An O atom (bonded to 3 In and 1 Ga; 3.78 Å from the defect) at interstitial H (charge +1; as a hydroxyl; nearest metals Ga at 2.3 Å, Zn at 2.5 Å, Zn at 2.7 Å, In at 2.8 Å and In at 3.5 Å) in InGaZnO4 quenched into the amorphous state at 270 K ps⁻¹ was studied in r2SCAN (remark: not checked against measurements; a learned potential made the glass; includes a lasting rearrangement of the glass; without the cell's charged background, about 0.2 eV higher per unit of positive charge; with the core hole its sign may differ), where its initial-state O 1s binding energy relative to the average for oxygen in the defect-free film equals 0.07 eV and its initial-state O 1s core-level shift (CLS) from the same atom's binding energy in the pristine structure equals 0.06 eV.

An O atom (bonded to 2 Ga and 2 Zn; 2.91 Å from the defect) at an O vacancy holding one H (charge +1; as H on metal; the missing O was bonded to 2 In and 2 Zn; nearest metals Zn at 1.8 Å, Zn at 2.0 Å, In at 2.3 Å, In at 2.6 Å and Ga at 3.4 Å) in a-In–Ga–Zn–O with cation ratio In:Ga:Zn = 2:1:1 was studied in r2SCAN (remark: not checked against measurements; a learned potential made the glass; without the cell's charged background, about 0.2 eV higher per unit of positive charge; with the core hole its sign may differ), where its initial-state O 1s binding energy relative to the average for oxygen in the defect-free film equals 0.55 eV and its initial-state O 1s core-level shift (CLS) from the same atom's binding energy in the pristine structure equals 0.09 eV.

An O atom (bonded to 1 Ga and 3 Zn; 3.93 Å from the defect) at an O vacancy (charge 0; the missing O was bonded to 2 In and 2 Zn; nearest metals Zn at 1.7 Å, In at 2.2 Å, In at 2.6 Å, Zn at 3.0 Å and Ga at 3.1 Å) in a-In–Ga–Zn–O with cation ratio In:Ga:Zn = 1:1:2 was studied in r2SCAN (remark: not checked against measurements; a learned potential made the glass; with the core hole its sign may differ), where its initial-state O 1s binding energy relative to the average for oxygen in the defect-free film equals -0.10 eV and its initial-state O 1s core-level shift (CLS) from the same atom's binding energy in the pristine structure equals 0.01 eV.

Within r2SCAN, an O atom (bonded to 1 In and 2 Zn; to 2 In and 2 Zn without the defect; 2.76 Å from the defect) at interstitial H (charge -1; as a hydroxyl; nearest metals In at 2.7 Å, In at 2.8 Å, In at 2.8 Å, Ga at 2.9 Å and Zn at 3.3 Å) in a-In–Ga–Zn–O with cation ratio In:Ga:Zn = 3:1:2 (remark: not checked against measurements; a learned potential made the glass; it may ionize in a larger cell; metals trap two of the electrons, and in HSE06 such forms are almost never as stable as charge +1; without the cell's charged background, about 0.2 eV higher per unit of positive charge; with the core hole its sign may differ) is found to have an initial-state O 1s binding energy relative to the average for oxygen in the defect-free film of -0.45 eV and an initial-state O 1s core-level shift (CLS) from the same atom's binding energy in the pristine structure of -0.36 eV.